Computed values

| crystal | system | functional | remark | result |
|---|---|---|---|---|
| bare (110) face of tungsten | reaction Hf(MeCp)2Me(OMe) → C14H19HfO* + H* (by C-H scission; Hf(MeCp)2Me(OMe) = methoxo(methyl)bis(methylcyclopentadienyl)hafnium), 1.13 nm² surface unit cell, gas-phase pressure of 10 Pa | transition-state theory on optB88-vdW//r²SCAN+rVV10 | r2SCAN+rVV10 missed its lab check on sticking probabilities; crowded by its periodic images; with estimated vibrations | log10 of the reverse rate constant in s⁻¹ (250 °C) 4.5; log10 of the reaction probability per collision (250 °C) 0.0 |
| bare (111) face of copper | reaction C4H9S* + H2O → BuSH + OH* at a full inhibitor layer of butanethiol (bound by BuSH → C4H9S* + ½ H2; 6.1 per nm²), 1.48 nm² surface unit cell, gas-phase pressure of 10 Pa | transition-state theory on r²SCAN+rVV10 | this method missed its lab check on layers' densities and losses; a higher saddle may lie on the way | log10 of the reverse rate constant in s⁻¹ (250 °C) 12.6; log10 of the reaction probability per collision (250 °C) -13.7 |
| amorphous Al₂O₃ with 7.2 OH/nm² | reaction [C4H7O2]* + MoCl5 → Cl* + [C4H7O2]MoCl4* at a full inhibitor layer of butanoic acid (bound by nPrCOOH + OH* → C4H7O2* + H2O; 4.5 per nm²), 1.11 nm² surface unit cell, gas-phase pressure of 10 Pa | transition-state theory on r²SCAN+rVV10 | not checked against measurements; from a constrained structure, not a true saddle; in the adsorbed product the ligand only bridges to the surface; one patch of a glass that a learned potential made; the constraint may raise the top; the slab has a lower form; with estimated vibrations | log10 of the reverse rate constant in s⁻¹ (400 °C) 5.5 |
| OH-terminated wz-CoO(0001), 5.7 bridge-bonded OH per nm², a model for cobalt's native oxide | reaction O-H* + Ru(tmm)(CO)3 → O-Ru(CO)3(tmm·H)* (Ru(tmm)(CO)3 = tricarbonyl(trimethylenemethane)ruthenium) at a full inhibitor layer of acetic acid (bound by AcOH + OH* → C2H3O2* + H2O; 5.7 per nm²), less one molecule per cell,, 1.40 nm² surface unit cell, gas-phase pressure of 10 Pa | transition-state theory on HSE06-D3(BJ)//r²SCAN+rVV10 | not checked against measurements; a higher saddle may lie on the way; an unconfirmed saddle; other bonds change too; with estimated vibrations | log10 of the reverse rate constant in s⁻¹ (250 °C) -7.1 |
| amorphous Ta₂O₅ with 4.7 OH/nm² | reaction O-H* + Ru(EtCp)2 → O-Ru(EtCp)* + EtCpH (Ru(EtCp)2 = bis(ethylcyclopentadienyl)ruthenium) at a full inhibitor layer of aniline (bound by aniline + OH* → C6H6N* + H2O; 3.9 per nm²), less one molecule per cell,, 1.27 nm² surface unit cell, gas-phase pressure of 10 Pa | transition-state theory on ωB97M-V//r²SCAN+rVV10 | not checked against measurements; from a constrained structure, not a true saddle; one patch of a glass that a learned potential made; the slab has a lower form; with estimated vibrations | log10 of the reverse rate constant in s⁻¹ (250 °C) 12.7 |
| clean TiN(100) surface | reaction CoCp(CO)2 → Co(CO)2* + C5H5* (CoCp(CO)2 = dicarbonyl(cyclopentadienyl)cobalt), 1.16 nm² surface unit cell, gas-phase pressure of 10 Pa | transition-state theory on rev-vdW-DF2//r²SCAN+rVV10 | this method missed its lab check on sticking probabilities; a higher saddle may lie on the way; a lower path may exist; the saddle may be that of another motion | log10 of the reverse rate constant in s⁻¹ (250 °C) 11.8 |
| bare (0001) face of ruthenium | reaction MoCl5 → MoCl4* + Cl* at a full inhibitor layer of acetic acid (bound by AcOH → C2H3O2* + ½ H2; 7.6 per nm²), 1.57 nm² surface unit cell, gas-phase pressure of 10 Pa | transition-state theory on optB88-vdW//r²SCAN+rVV10 | not checked against measurements; a product has no bond to the surface, and might desorb; each molecule is taken to wait as the bound ion; the inhibitors move aside, over an unknown barrier; with estimated vibrations | log10 of the reverse rate constant in s⁻¹ (400 °C) 5.6 |
| amorphous HfO₂ with 6.7 OH/nm² | reaction [C5H7O2]* + HfCl4 → Cl* + [C5H7O2]HfCl3* at a full inhibitor layer of acetylacetone (enol) (bound by Hacac + OH* → C5H7O2* + H2O; 3.3 per nm²), 1.19 nm² surface unit cell, gas-phase pressure of 10 Pa | transition-state theory on ωB97M-V//r²SCAN+rVV10 | not checked against measurements; from a constrained structure, not a true saddle; in the adsorbed product the ligand only bridges to the surface; one patch of a glass that a learned potential made; the top may be a constrained point on the way into the layer; with estimated vibrations | log10 of the reverse rate constant in s⁻¹ (250 °C) 0.7 |
| a-WO₃ surface (4.1 OH nm⁻²) representing the native oxide of tungsten | reaction [C4H12NSi]H* + MoO2Cl2 → [C4H12NSi]MoO2Cl* + HCl at a full inhibitor layer of bis(dimethylamino)dimethylsilane (bound by SiMe2(NMe2)2 + 2 H* → SiC4H13N* + C2H7N; 2.0 per nm²), 1.46 nm² surface unit cell, gas-phase pressure of 10 Pa | transition-state theory on optB88-vdW//r²SCAN+rVV10 | not checked against measurements; a product has no bond to the surface, and might desorb; from a constrained structure, not a true saddle; one patch of a glass that a learned potential made; other bonds change too; the reference layer relaxed to a lower form; with estimated vibrations | log10 of the reverse rate constant in s⁻¹ (400 °C) 8.5 |
| methylated amorphous SiO₂ with 2.8 Si-CH₃/nm² and 1.4 OH/nm² (model of SiOCH) | reaction O-H* + Mo(NMe2)4 → O-Mo(NMe2)3* + HNMe2 (Mo(NMe2)4 = tetrakis(dimethylamido)molybdenum), 1.45 nm² surface unit cell, gas-phase pressure of 10 Pa | transition-state theory on r²SCAN+rVV10 | this method missed its lab check on sticking probabilities; its electronic state is in doubt; one patch of a glass that a learned potential made; the slab may have a lower form | log10 of the reverse rate constant in s⁻¹ (250 °C) 11.1 |
| amorphous Si₃N₄ with surface densities of 4.3 NH₂ and 4.3 NH per nm² | reaction BuNH2 → C4H11N* (in which the surface's N-Si bond parts; BuNH2 = butylamine), 1.16 nm² surface unit cell, gas-phase pressure of 10 Pa | transition-state theory on optB88-vdW//r²SCAN+rVV10 | r2SCAN+rVV10 missed its lab check on sticking probabilities; its edge-sharing tetrahedra may be unusually reactive; one patch of a glass that a learned potential made; other bonds change too; the slab has a lower form | log10 of the reverse rate constant in s⁻¹ (250 °C) -1.5 |
| bare C54 TiSi₂(001) surface | reaction MoCp2H2 → MoH(C5H5)2* + H* (MoCp2H2 = bis(cyclopentadienyl)dihydridomolybdenum), 1.57 nm² surface unit cell, gas-phase pressure of 10 Pa | transition-state theory on r²SCAN+rVV10 | this method missed its lab check on sticking probabilities; a higher saddle may lie on the way; a structure isn't fully relaxed; the slab has a lower form | log10 of the reverse rate constant in s⁻¹ (250 °C) 9.6 |
| bare (110) face of molybdenum | reaction MoCl5 → MoCl4* + Cl* at a full inhibitor layer of butanal (bound by butanal → C4H7O* + ½ H2; 5.9 per nm²), less one molecule per cell,, 1.54 nm² surface unit cell, gas-phase pressure of 10 Pa | transition-state theory on optB88-vdW//r²SCAN+rVV10 | not checked against measurements; each molecule is taken to wait as the bound ion; from a constrained structure, not a true saddle; other bonds change too; the inhibitors move aside, over an unknown barrier; the top may be a constrained point on the way into the layer; with estimated vibrations | log10 of the reverse rate constant in s⁻¹ (400 °C) -1.5 |